crystal	space group	system	theory	remark	result	experiment
hexagonal W₃Se₂Te₄	#187	-	r2SCAN+rVV10	-	ρ 9.122 g cm⁻³; mean NN distance 2.660 angstrom; cell parameter a 3.451 angstrom; unit cell dimension c 21.53 angstrom; mean W-site bond distance (CN = 6) 2.661 angstrom	-
Au2AlGaO4	R-3m	-	DFT (LDA)	without LO-TO splitting	top zone-centre optical mode 739 cm-1	-
orthorhombic Nb₂S₅	#51	-	DFT (r2SCAN)	-	ρ 3.636 g cm⁻³; mean NN distance 2.394 angstrom; cell parameter a 8.811 angstrom; b lattice parameter 4.734 angstrom; unit cell dimension c 7.579 angstrom; avg. 1NN shell distance (S site) 2.421 angstrom	-
trigonal CuBaSO₆	#149	-	MACE-MPA-0 (machine-learned potential)	-	bulk modulus 86 GPa	-
triclinic ordered MoS₀.₅Se₁.₅	#1	-	r2SCAN+rVV10	-	ρ 6.117 g cm⁻³; mean NN distance 2.481 angstrom; cell parameter a 6.523 angstrom; b lattice parameter 6.729 angstrom; unit cell dimension c 7.285 angstrom	-
tetragonal Pt₂MnSc	#123	-3.6% (001) biaxial strain, out-of-plane dimension fixed	DFT (r2SCAN)	-	N(E) within ~0.2 eV of E_F 0.235 states/eV per atom; Fermi velocity averaged over the Fermi surface 6.471 10⁵ m/s; spin polarization around the Fermi energy -75.73 %; largest on-site spin moment 3.862 μB	-
TaZnIn2	P4/mmm	-	optB88-vdW	-	N(E) within ~0.2 eV of E_F 0.653 states/eV per atom; Fermi velocity averaged over the Fermi surface 4.923 10⁵ m/s	-
V3Mo3Sb2	R32	-	SevenNet-l3i5 (machine-learned potential)	-	single-crystal elastic constant C44 57.28 GPa; isotropic Poisson ratio (VRH) 0.381; polycrystalline longitudinal sound velocity 5.316 km/s; S-wave velocity of the polycrystalline material 2.328 km/s; θ_D^el 311.9 K	-
trigonal RhSrO₆Cl	#149	-	CAM-B3LYP	-	computed band gap 6.62 eV	-
tetragonal MgSrSb	#139	-	vdW-DF-cx	doubtful: it includes the strain energy of another functional's geometry	ΔH_f -0.84 eV per atom	-
orthorhombic osmium(IV) chloride	#65	+2% (001) biaxial strain, out-of-plane dimension fixed	evGW@r2SCAN	-	computed band gap 3.11 eV	-
hexagonal GaCoU	#189	+0.8% biaxial strain parallel to (0001)	DFT (LDA)	-	computed band gap 0.00 eV	unstrained GaCoU (ZrNiAl type, P-62m): band gap = 0 eV (a metal, no gap)